Computed values

At the PBEsol+DMFT at 600 K level, monoclinic CaFeO3 (calcium ferrate(IV)) [P21/m, no. 11] (double counting: following, kelvin: 600) shows a magnetic-ion contribution to the states at the poorer edge of that gap of 42 %.
At the PBEsol+DMFT at 600 K level, triclinic FeNa2O3 [P-1, no. 2] shows a magnetic-ion contribution to the states at the poorer edge of that gap of 40 %.
At the PBEsol+DMFT at 600 K level, tetragonal Ga2CoTe4 [I-4, no. 82] (double counting: following, kelvin: 600) shows a magnetic-ion contribution to the states at the poorer edge of that gap of 26 %.
At the PBEsol+DMFT at 600 K level, FeCl2 [C2/m] (double counting: following, kelvin: 600) shows a magnetic-ion contribution to the states at the poorer edge of that gap of 94 %.
According to PBEsol+DMFT at 600 K, β-bismuth ferrite [Pnma, no. 62] has a magnetic-ion contribution to the states at the poorer edge of that gap of 17 %.
At the PBEsol+DMFT at 600 K level, spinel cadmium ferrite shows a magnetic-ion contribution to the states at the poorer edge of that gap of 0.0 %.
According to PBEsol+DMFT at 600 K, LaYMn2O6 [Pmc21] (double counting: following, kelvin: 600) has a magnetic-ion contribution to the states at the poorer edge of that gap of 65 %.
According to PBEsol+DMFT at 600 K, monoclinic RuFeNa2O4 [P2/m, no. 10] (double counting: following, kelvin: 600) has a magnetic-ion contribution to the states at the poorer edge of that gap of 0.0 %.
At the PBEsol+DMFT at 600 K level, tetragonal YCrO4 (yttrium chromate(V)) [I41/a, no. 88] (double counting: following, kelvin: 600) shows a magnetic-ion contribution to the states at the poorer edge of that gap of 0.0 %.
According to PBEsol+DMFT at 600 K, rhombohedral RuCrSr2O6 [R-3, no. 148] (double counting: following, kelvin: 600) has a magnetic-ion contribution to the states at the poorer edge of that gap of 41 %.
According to PBEsol+DMFT at 600 K, monoclinic MnPO4 (manganese(III) phosphate) [C2/c, no. 15] (double counting: following, kelvin: 600) has a magnetic-ion contribution to the states at the poorer edge of that gap of 66 %.
According to PBEsol+DMFT at 600 K, tetragonal MnSr2O3Cl [P4/nmm, no. 129] (double counting: following, kelvin: 600) has a magnetic-ion contribution to the states at the poorer edge of that gap of 56 %.
According to PBEsol+DMFT at 600 K, cubic Na2FeO4 (sodium ferrate) [Fd-3m, no. 227] (double counting: following, kelvin: 600) has a magnetic-ion contribution to the states at the poorer edge of that gap of 46 %.
According to PBEsol+DMFT at 600 K, Mn2Te3O8 [C2/c] has a magnetic-ion contribution to the states at the poorer edge of that gap of 1 %.
According to PBEsol+DMFT at 600 K, tetragonal FeLaO4 [I41/amd, no. 141] (double counting: following, kelvin: 600) has a magnetic-ion contribution to the states at the poorer edge of that gap of 44 %.
According to PBEsol+DMFT at 600 K, tetragonal Mn3O4 (manganese(II,III) oxide) [I41/amd, no. 141] (double counting: following, kelvin: 600) has a magnetic-ion contribution to the states at the poorer edge of that gap of 61 %.
According to PBEsol+DMFT at 600 K, spinel cadmium chromite [Fd-3m, no. 227] has a magnetic-ion contribution to the states at the poorer edge of that gap of 82 %.
At the PBEsol+DMFT at 600 K level, cubic TiNi4GeO8 [F-43m, no. 216] shows a magnetic-ion contribution to the states at the poorer edge of that gap of 18 %.
At the PBEsol+DMFT at 600 K level, trigonal TiMnLiBr6 [P312, no. 149] (double counting: following, kelvin: 600) shows a magnetic-ion contribution to the states at the poorer edge of that gap of 85 %.
According to PBEsol+DMFT at 600 K, monoclinic MnPbSrO4 [C2/m, no. 12] (double counting: following, kelvin: 600) has a magnetic-ion contribution to the states at the poorer edge of that gap of 32 %.
According to PBEsol+DMFT at 600 K, orthorhombic RuCa2O3Cl [Pmc21, no. 26] (double counting: following, kelvin: 600) has a magnetic-ion contribution to the states at the poorer edge of that gap of 77 %.
According to PBEsol+DMFT at 600 K, tetragonal VNbCrO6 [P-421m, no. 113] (double counting: following, kelvin: 600) has a magnetic-ion contribution to the states at the poorer edge of that gap of 78 %.
At the PBEsol+DMFT at 600 K level, FeTi2VO7 [P-1] (double counting: following, kelvin: 600) shows a magnetic-ion contribution to the states at the poorer edge of that gap of 74 %.
According to PBEsol+DMFT at 600 K, monoclinic AlNi2Li3O6 [C2/m, no. 12] (double counting: following, kelvin: 600) has a magnetic-ion contribution to the states at the poorer edge of that gap of 0.0 %.
According to PBEsol+DMFT at 600 K, monoclinic TiMnBr5 [C2/m, no. 12] (double counting: following, kelvin: 600) has a magnetic-ion contribution to the states at the poorer edge of that gap of 87 %.
According to PBEsol+DMFT at 600 K, Mn3Ti3O8 [P21/c] (double counting: following, kelvin: 600) has a magnetic-ion contribution to the states at the poorer edge of that gap of 71 %.
At the PBEsol+DMFT at 600 K level, monoclinic double perovskite NiSr2TeO6 shows a magnetic-ion contribution to the states at the poorer edge of that gap of 0.0 %.
At the PBEsol+DMFT at 600 K level, monoclinic TiScMnO4 [C2/c, no. 15] (double counting: following, kelvin: 600) shows a magnetic-ion contribution to the states at the poorer edge of that gap of 80 %.
According to PBEsol+DMFT at 600 K, monoclinic CrPdCl6 [P2/c, no. 13] has a magnetic-ion contribution to the states at the poorer edge of that gap of 39 %.
According to PBEsol+DMFT at 600 K, monoclinic ScNiLa2O6 [P21/c, no. 14] (double counting: following, kelvin: 600) has a magnetic-ion contribution to the states at the poorer edge of that gap of 45 %.
At the PBEsol+DMFT at 600 K level, tetragonal Fe2Ca3O5Cl2 [I4/mmm, no. 139] (double counting: following, kelvin: 600) shows a magnetic-ion contribution to the states at the poorer edge of that gap of 52 %.
At the PBEsol+DMFT at 600 K level, Cs2CdFeO4 [I-4] (double counting: following, kelvin: 600) shows a magnetic-ion contribution to the states at the poorer edge of that gap of 41 %.